HISS run on vacant Ge site near the interface between a SiO2 layer and the underlying Si0.75Ge0.25(110) held at the in-plane lattice constant of Si, 8.7 Å into the Si0.75Ge0.25 from interface 1, at a site bonded to 2 Ge + 2 Si (remark: one site in one model; shallow levels aren't counted) finished: stable charge with the Fermi level at the VBM of Si0.75Ge0.25 = 1 e, stable charge with the Fermi level at the CBM of Si0.75Ge0.25 = -1 e